DFT results

* amorphous In-Ga-Zn oxide (In:Ga:Zn = 5:1:6), O atom (neighbours Zn at 1.96 Å (which has 4 O), Zn at 2.02 Å (4 O), In at 2.09 Å (4 O), Zn at 2.10 Å (4 O); 2.3 Å from the defect) at an O vacancy (charge 0; the missing O was bonded to 2 In and 2 Zn; nearest metals Zn at 2.1 Å, In at 2.3 Å, Zn at 2.3 Å, In at 2.5 Å and Zn at 2.9 Å): r²SCAN (remark: not checked against measurements; a learned potential made the glass; it may ionize in a larger cell; with the core hole its sign may differ) O 1s BE shift (initial state only) vs. mean O BE of the defect-free film 0.48 eV, initial-state O 1s core-level binding energy shift relative to the same atom in the defect-free structure 0.75 eV
* trimolybdenum silicide (Pm-3n), bound F–vacancy pair, with the vacancy on the Si site,, F in 5-fold Mo coordination: PBEsol on rescaled r2SCAN geometries (remark: not checked against measurements) ZPE-uncorrected E_bind(F_i–vacancy) with attraction taken as positive 3.21 eV, energy released when the vacancy captures an interstitial F atom (positive if exothermic, with r²SCAN zero-point correction) 3.23 eV
* an isolated pair of neutral P and Cd atoms, lowest electronic state found, positive if the Cd end is positive: scalar-relativistic r2SCAN permanent dipole moment (PDM) at R = 0.25 Å -1.46 D, permanent dipole moment (PDM) at R = 0.3 Å -0.36 D, permanent dipole moment (PDM) at R = 0.35 Å -1.43 D, permanent dipole moment (PDM) at R = 0.4 Å -1.39 D, permanent dipole moment (PDM) at R = 0.45 Å -1.30 D, permanent dipole moment (PDM) at R = 0.5 Å -0.36 D
* Rh (single atom) / free-standing pristine 1L 1H-NbS2, at the energy maximum along the penetration reaction coordinate: rev-vdW-DF2 normal distance to the central plane of the 2D layer 0.62 Å, Bader effective charge of Rh, positive for electron loss 0.01 e, Hirshfeld moment on Rh 0.00 Bohr magnetons, N↑ − N↓ 0 Bohr magnetons, shortest Rh-S distance 2.32 Å, shortest Rh-Nb distance 2.42 Å
* H-precovered Si0.75Ge0.25(001)-(2×1), reaction site excepted, under −1.0% epitaxial strain to match Si, reaction Cl* + H* → HCl(g) (recombinative desorption) at the two atoms of one dimer (Ge-Cl and Ge-H), in-plane supercell area 2.36 nm²: ωB97M-V//r2SCAN+rVV10 (remark: not checked against measurements; one random arrangement of the alloy) reaction energy to the separated products 2.26 eV, ΔE_r to the adsorbed product state, prior to desorption 1.93 eV, product desorption energy 0.33 eV
* single Pd adatom at an A-type step on Pd(111): transition-state theory on r2SCAN+rVV10 with PBEsol's prefactor (remark: this method missed its lab check on barriers; the slab's magnetism may be an artefact; the prefactor is assumed, and may be tenfold off) interlayer mass-transport rate per path, exchange mechanism, downward, at 25 °C 150000 s⁻¹, interlayer mass-transport rate per path, exchange mechanism, downward, at 100 °C 4.1e+06 s⁻¹, interlayer mass-transport rate per path, exchange mechanism, downward, at 250 °C 1.7e+08 s⁻¹, interlayer mass-transport rate per path, exchange mechanism, downward, at 400 °C 1.4e+09 s⁻¹
* sixth transition state in the aqueous cleavage of the Si-N bond of Si(NH2)2(OH)-NHSiH3 (a cluster model of silicon nitride) by HF, 3 further explicit waters, etchant at 1 mol/L, associative path; at this point: H transfer: ωB97M-V/SMD//B3LYP-D4 Wiberg bond index of the Si–N bond to the leaving group 0.44, IAO atomic charge at the Si centre 1.80 e, leaving-nitrogen IAO charge -0.94 e
* SiO2 on Si(001) under 1.5% biaxial tension, Si atom (bonded to 3 O at 1.61 to 1.63 Å and 1 Si at 2.35 Å; 0.5 Å into the Si from the interface) in a stack: HSE06 ΔSCF (remark: atoms' shifts narrowly missed their lab check; one small model of the interface; the frozen core made Si's shifts 12% too large in test molecules) Si 2p chemical shift from the average binding energy in the bulk-like region of the elemental Si 2.14 eV
* gaseous ZrCl4(thf)⁻, doublet, anion of: tetrachloro(tetrahydrofuran)zirconium: ωB97X-D3(BJ) maximum Cl-Zr-O angle 173 deg
* CoCp(CO)2 adsorbed on AlN(0001), with NH2 on three in four of the top Al atoms and NH3 on the rest, coverage 1.00 per nm², intact: r2SCAN+rVV10 (remark: not checked against measurements; the slab has an unscreened polarization field) adsorption energy (negative if bound) -0.61 eV
* boron nitride (F-43m), (110) cleavage, cleaved between atomic layers 1.28 Å apart, each surface terminated by both B and N: r²SCAN unrelaxed separation energy at an opening displacement of 0.15 Å 0.479 J/m², unrelaxed separation energy at an opening displacement of 0.3 Å 1.569 J/m², unrelaxed separation energy at an opening displacement of 0.45 Å 2.896 J/m², unrelaxed separation energy at an opening displacement of 0.6 Å 4.234 J/m², unrelaxed separation energy at an opening displacement of 0.8 Å 5.818 J/m², unrelaxed separation energy at an opening displacement of 1.05 Å 7.312 J/m²
* t-ZrO2 (112) slab in vacuum (P42/nmc, 8 cation layers), indexed in a 3.6 × 3.6 × 5.2 Å basis, double-sided H2O adsorption, 4 per side per 37 Å² cell: r2SCAN+rVV10 (remark: not checked against measurements; it may have no barrier to the lower form; only metastable) ECN of cation layer 1 from each surface, averaged over the two sides 7.1, ECN of cation layer 2 from each surface, averaged over the two sides 5.9, ECN of cation layer 3 from each surface, averaged over the two sides 6.5, ECN of cation layer 4 from each surface, averaged over the two sides 6.5
* amorphous HfO2 with 6.7 OH/nm², tetrakis(dimethylamido)hafnium adsorbed on a full inhibitor layer of benzenethiol (bound by PhSH + OH* → C6H5S* + H2O; 4.2 per nm²), in-plane cell area 1.19 nm²: HSE06-D3(BJ)//r2SCAN+rVV10 (remark: not checked against measurements; one patch of a glass that a learned potential made) molecular adsorption energy, E(surface + molecule) − E(surface) − E(molecule) -0.83 eV
* amorphous indium-gallium oxide (3:1 In:Ga), Ga atom (bonded to 5 O at 1.82 to 2.06 Å), undefected host, quenched structure no. 2: LAK on r2SCAN geometries (remark: such values missed their lab check; a learned potential made the glass) ⁷¹Ga quadrupole coupling C_Q (eQV_zz/h) -17.6 MHz
* the transition state of the gas-phase addition MoOCl4 + CH3OH → Mo(CH3O)(OH)Cl4, singlet path: ωB97X-V imaginary frequency magnitude 1254 cm⁻¹, Hirshfeld charge of the first reactant fragment -0.07 e
* amorphous SiO2 of low density, one Ne atom, at one cell's bottleneck, in a ring of 9 Si and 9 O atoms, centred 2.68 Å from the nearest atom of the undisturbed glass, closest contact Ne to O 2.74 Å: rev-vdW-DF2 on r2SCAN+rVV10 geometries (remark: not checked against measurements; the glass is a bond-switching model) permeation energy barrier ΔE_perm (top of the easiest pathway through the glass, with the free gas as zero) 0.00 eV, diffusion energy barrier ΔE_diff (top of the easiest pathway through the glass, with the lowest-energy site as zero) 0.10 eV
* diamond cubic Si (Fd-3m), B on Si's site next to interstitial Mn, charge 0, spin 2, about Cs symmetry, nucleus: Si with 4 Si at 2.35 to 2.47 Å and 1 Mn at 2.41 Å, 2.41 Å from the atom with the most spin: PBEsol on HSE06 geometries (remark: the isotropic part lacks core polarization) A_iso(²⁹Si) 8.40 MHz, ²⁹Si anisotropic hyperfine parameter b (with A∥ = a + 2b) 1.64 MHz
* Bi adatom on Ni(111): RPBE (remark: the same calculation in r2SCAN+rVV10 missed its lab check on barriers) lowest hopping diffusion barrier 0.060 eV
* pristine RuAl (110) facet, surface Ru atom (bonded to 6 Al and 4 Ru, and to C and S of the adsorbate; 0.2 Å above the adsorbate-free surface's top heavy atom) beside reacted thiophene (rearranged), coverage = 1.00/nm2: PBEsol ΔSCF on r2SCAN+rVV10 geometries (remark: its lab check passed, but had no case like this; other products may be lower) Ru 3d5/2 BE shift from the substrate signal 0.60 eV
* saddle point of the gas-phase TaF5 + CH3CH(CH3)OH → Ta(CH3CH(CH3)O)F4 + HF protolysis step, reaction path with spin multiplicity 1: ωB97X-D3(BJ) distance between the H and F atoms of the bond being made 1.05 Å, BO_Mayer(H–F) of the forming bond 0.65
* O substitutional at the Se site of freestanding single-layer 1T-ZrSe2: HSE06 (remark: a lower bound, as the guest's own compounds aren't counted; not checked against measurements) formation energy of the neutral defect under Zr-rich conditions, with μ_O referenced to O2 gas -4.86 eV, formation energy of the neutral defect under Se-rich conditions, with μ_O referenced to O2 gas -2.51 eV
* InGaZnO4 (amorphous, low density, 5.24 g/cm³), metal atom (of those within 4 Å) whose 1s level changes most at an O vacancy (charge +2): LAK ΔSCF on r2SCAN geometries (remark: not checked against measurements; a learned potential made the glass; without the cell's charged background, about 0.2 eV higher per unit of positive charge; some sites aren't minima in HSE06; most sites include a lasting rearrangement of the glass) mean Zn 2p core-level binding-energy shift over 20 Zn sites (relative to the Zn mean in the defect-free film) 0.57 eV, Zn 2p binding energy minus its mean value in the defect-free film (minimum over 20 Zn sites) -0.75 eV, maximum ΔE_B(Zn 2p) over 20 Zn-occupied sites, referenced to the mean for Zn in the defect-free film 1.29 eV, Zn 2p core-level shift (CLS) averaged over the 11 sites with 3 O as bonded neighbours and referenced to the mean Zn binding energy in the defect-free film 0.76 eV, Zn 2p core-level shift (CLS) averaged over the 9 sites with 4 O as bonded neighbours and referenced to the mean Zn binding energy in the defect-free film 0.34 eV
* amorphous indium-gallium oxide (1:1 In:Ga), O atom (bonded to 2 In and 2 Ga; 3.29 Å from the defect) at an O vacancy holding one H (charge -1; as H on metal; the missing O was bonded to 3 In and 1 Ga; nearest metals Ga at 1.7 Å, In at 1.8 Å, In at 2.5 Å, Ga at 3.6 Å and Ga at 3.7 Å): LAK on r2SCAN geometries (remark: such values missed their lab check; a learned potential made the glass; metals trap two of the electrons, and in HSE06 such forms are almost never as stable as charge +1) ¹⁷O quadrupole coupling C_Q (eQV_zz/h) 2.30 MHz
* β-silicon nitride (P63/m), P(N) center, N site with Si coordination number 3 and average bond distance 1.73 Å, supercell moment 1 μB for charge +1, 0 μB for charge 0, metastable atomic arrangement for charge 0: HISS (remark: one charge is never the lowest (negative U); this method missed its lab check) (1+/0) donor level above the valence band 2.50 eV, (1+/0) donor level below the conduction band 4.13 eV
* the reaction Mo(acac)3(g) + 9 H2O2(g) → Mo(s) + 9 CO2(g) + 6 CO(g) + 39/2 H2(g), acac: acetylacetonate: optB88-vdW//rev-vdW-DF2 (remark: this method missed its lab check, putting depositions too far uphill) electronic reaction energy ΔE_r -12.77 eV, Gibbs free energy of reaction at 200 °C and 1 bar partial pressure of each gas -31.92 eV, Gibbs free energy of reaction at 300 °C and 1 bar partial pressure of each gas -35.03 eV, Gibbs free energy of reaction at 400 °C and 1 bar partial pressure of each gas -38.16 eV
* gas-phase reaction AsEt3 + HF → AsEt2F + C2H6: ωB97M(2)//PBE0-D3(BJ) ΔH_rxn at 298 K -51.6 kJ/mol
* the gas-phase dissociation C2F5Cl → CF2ClCF2 + F, parent molecule: chloropentafluoroethane: CCSD(T)//ωB97X-D3(BJ) (remark: not checked against measurements) bond dissociation energy D_0 5.32 eV
* the aqueous oxidation of the Ge-H bond of Ge(GeH3)2F-H (a cluster model of germanium) by peracetic acid, 3 further explicit waters, etchant at 1 mol/L, multistep oxidation: ωB97M-V/SMD//B3LYP-D4 (remark: this method missed its lab check; probably too high, as this functional overestimates saddles with a long O-O bond) electronic energy of the second transition state relative to the separated reactants (Ge-O forms, H-O forms, Ge-H breaks, Ge-O breaks and O-O breaks) 75.2 kJ/mol
* aqueous conversion of [CaCl(OH)(H2O)5] (distorted pentagonal bipyramidal, singlet) to [CaCl(OH)(H2O)3] (trigonal bipyramidal, singlet), equation balanced using liquid H2O: LC-ωPBE-D3(BJ)/SMD//B3LYP-D4 with no outer waters (remark: not checked against measurements) standard Gibbs energy change (ΔG°, 25 °C) 4.8 kJ/mol
* the bcc Mo(110) / 29 O atoms per nm² / hcp Ru(0001) junction, listed from the bottom up, matched at 14:15 surface cells, strained by up to 1.4%, each crystal's close-packed rows turned from the last one's by 11°: LDA + Landauer transport (remark: the same calculation in r2SCAN missed its lab check on sharp joins of pure metals; an idealized interface; its magnetic state is unsure; a lower structure may exist) area-normalized resistance 6.29 fΩ m², average reflection probability R for electrons incident from the lower Mo side 88.4 %, mean electron reflectivity seen from the upper Ru 91.4 %, area-normalised Landauer conductance, G/A 0.1430 ×10¹⁵ S/m²
* H_i defect in amorphous In-Zn oxide, cation ratio In:Zn = 5:1, charge state -1, H forms a hydroxyl on an O with two In neighbours (2.14, 2.15 Å), nearest other O 1.56 Å from H: r²SCAN (remark: a learned potential made the glass; this method's wavenumbers just missed their lab check) harmonic vibrational frequency of the O-H stretch 2963 cm⁻¹, O–H bond length 1.000 Å, QTAIM charge of H 0.62 e
* bare NiSi(010), in the setting Pnma, whose b is the shortest axis, C atom (bonded to O, and to Ni of the surface) of intact adsorbed CO, coverage 0.89 per nm²: r2SCAN on r2SCAN+rVV10 geometries (remark: the thin slab distorts; the surface is metastable, as it has a lower form) ground-state QTAIM charge of C 0.97 e, Bader charge on C in the core-hole state, including the charge of the hole 0.31 e, ΔN_Bader of the adsorbate (core-hole state minus ground state, overestimates charge transfer) 1.06